r2SCAN meta-GGA predicts that Zn15Cu4Mn (space group P4/mmm) has a magnetisation of 0.14 T and a spin polarisation at Fermi level of -12 %.